DFT results

When an ordered monolayer of the thiol C18H38S (R-SH → RS* + ½ H2, R = octadecyl) on bare (111)-oriented copper surface (4.55 molecules per nm², 1 per cell) is calculated with rev-vdW-DF2 (remark: this kind of calculation missed its lab check; without the metal adatoms that real thiolates bind), the monolayer height, measured from the uncoated surface's highest atom to the molecules' highest atom with H omitted is 20.1 angstrom. When SiCl2(CH3)2(a) → SiCl(CH3)2(a) + Cl(a) on the Ir(111) facet is calculated with optB88-vdW//rev-vdW-DF2 (remark: the same calculation in rev-vdW-DF2 missed its lab check), the reaction barrier measured from the adsorbed reactant is 0.55 eV and the transition-state energy relative to the gas-phase reactant is -0.11 eV. When Sn-substituted perovskite BaTiO3 (4 Sn on Ti sites per 8 formula units) (one quasi-random cell, stress-free, space group Cc) is calculated with r²SCAN+rVV10 (remark: not checked against measurements), the avg. bond distance for Ba is 2.873 angstrom, the d_min of Ba bonds is 2.808 angstrom, the effective number of neighbours coordinating barium is 12.0, the maximum displacement of barium atoms from their ideal sites is 0.07 angstrom, the avg. bond distance for Ti is 1.952 angstrom and the d_min of Ti bonds is 1.838 angstrom. When the reaction O-H* + Mo(MeCp)(CO)2(NO) → O-Mo(CO)2(NO)* + MeCpH (Mo(MeCp)(CO)2(NO) = dicarbonyl(methylcyclopentadienyl)(nitrosyl)molybdenum) at a full inhibitor layer of acetic acid (bound by AcOH + OH* → C2H3O2* + H2O; 5.4 per nm²), less one molecule per cell, on amorphous Al2O3 with 7.2 OH/nm² (1.11 nm² cell) is calculated with HSE06-D3(BJ)//r²SCAN+rVV10 (remark: not checked against measurements; a higher saddle may lie on the way; an unconfirmed saddle; one patch of a glass that a learned potential made; the reference layer relaxed to a lower form; the slab has a lower form), the transition-state energy relative to the separated reactants is 2.15 eV, the energy barrier with respect to the adsorbed state is 3.12 eV and the inhibitor-induced shift in transition-state energy (inhibited minus uninhibited surface, each at its best site) is 1.95 eV. When the gas-phase reaction MoOF4 + Si(NH2)3 → MoOF3 + SiF(NH2)3 (second reactant: a molecular model of a K centre, which is a threefold Si with an unpaired electron; surface modeled: silicon nitride) is calculated with r²SCAN-D4//ωB97X-D3(BJ) (remark: not checked against measurements; the pair has a much lower bound form, so the molecule may stay on the site instead), the Δ_rH(298 K) is -199.3 kJ/mol. We ran r²SCAN ΔSCF on r²SCAN+rVV10 geometries on a C atom (bonded to 3 H and C) of intact adsorbed acetic acid on bare (111)-oriented aluminum surface (coverage 0.91 per nm²) (remark: not checked against measurements) and found that its binding-energy shift ΔE_B of the C 1s level from that of C bound to 3 H and one C in gaseous AcOH after addition of the adsorbate-free surface's work function φ is -2.40 eV, its initial-state contribution to the C 1s core-level shift relative to C bonded to 3 H and C in gas-phase AcOH (work function of the adsorbate-free surface added) is -0.19 eV and its final-state term of the C 1s CLS (ref. C bound to 3 H and C in AcOH gas, adsorbate-free surface WF added) is -2.21 eV. We ran LAK on r²SCAN geometries on an O atom (bonded to 2 In and 1 Ga at 1.83 to 2.15 Å) in amorphous In-Ga-Zn oxide (In:Ga:Zn = 3:1:1) (defect-free, quenched sample 4) (remark: such values missed their lab check; a learned potential made the glass) and found that its nuclear quadrupole coupling constant C_Q of ¹⁷O is 4.47 MHz. We ran DFT-HSE06 on an In-site vacancy in monoclinic IGZO (InGaZnO4) in P2/m (Ga and Zn ordered in rows, charge -1, spin 1, on the In site with 6 O at a mean 2.19 Å, about C2h symmetry, nucleus: In with 6 O at 2.15 to 2.21 Å, 3.82 Å from the atom with the most spin, mean of 2 alike) (remark: this charge is never the stable one) and found that its C_Q(¹¹⁵In) is 148 MHz, its quadrupolar asymmetry parameter η_Q is 0.76 and its spin density integrated over the atom's Voronoi cell is 0.000 electrons. When the gas-phase dissociative ionization e⁻ + Ga(dmae) → Ga + dmae⁺ (rearranged) + 2 e⁻ (dmae: 2-dimethylaminoethoxo) is calculated with ωB97M-V//ωB97X-D3(BJ) (remark: not checked against measurements), the thermodynamic energy threshold E_thr at 0 K is 9.23 eV. We ran transition-state theory on HSE06-D3(BJ)//r²SCAN+rVV10 on HfCl4 adsorbed on a full inhibitor layer of aniline (bound by aniline → C6H6N* + H*; 1.4 per nm²), less one molecule per cell, on dried amorphous SiO2, with strained, exposed Si and 1.4 free OH per nm² (1.45 nm² cell) (remark: not checked against measurements; one patch of a glass that a learned potential made; the slab has a lower form; with estimated vibrations) and found that its Arrhenius activation energy E_a,des for desorption of the intact molecule, T = 250 °C is 1.44 eV, its log10(k_des/s⁻¹) for molecular desorption at 150 °C is 0.3, its log10(k_des/s⁻¹) for molecular desorption at 250 °C is 3.6 and its log10(k_des/s⁻¹) for molecular desorption at 350 °C is 5.8. We ran LAK on r²SCAN geometries on 4H-SiC (P63mc) doped with 3.8×10²⁰ cm⁻³ B (0.781% of the C sublattice) (periodic array of neutral dopants, site beside 4 Si (quasi-cubic), at the undoped r2SCAN lattice, site symmetry 3m, no spin-orbit coupling) (remark: not checked against measurements; another form is close in energy, and other methods may prefer it; its carriers are neither clearly free nor bound; the valence band edge is ill-defined) and found that its computed mean in-gap impurity-band position ⟨E_IB⟩ − E_VBM (minority spin) is 0.19 eV, its computed bottom of the in-gap minority-spin impurity band, measured from the valence band maximum is 0.02 eV, its computed in-gap IB maximum, E_max − E_v (minority spin) is 0.28 eV, its occupation of the minority-spin impurity band in the band gap is 31 %, its B character of the minority-spin in-gap impurity band is 17 % and its contribution from the neighbours of B to the impurity band in the band gap (minority spin) is 16 %. When the reaction [C5H9O2]* + Hf(NMe2)4 → NMe2* + [C5H9O2]Hf(NMe2)3 (Hf(NMe2)4 = tetrakis(dimethylamido)hafnium) at a full inhibitor layer of pivalic acid (bound by tBuCOOH + NH2* → C5H9O2* + NH3; 3.4 per nm²), less one molecule per cell, on NH2/NH-terminated amorphous Si3N4 (4.3 NH2/nm², 4.3 NH/nm²) (1.16 nm² cell, gas at 10 Pa) is calculated with transition-state theory on HSE06-D3(BJ)//r²SCAN+rVV10 (remark: not checked against measurements; from a constrained structure, not a true saddle; its edge-sharing tetrahedra may be unusually reactive; one patch of a glass that a learned potential made; the slab has a lower form; with estimated vibrations), the log k (base 10, k in s⁻¹) for the surface reaction from the adsorbed state at 250 °C is -28.5.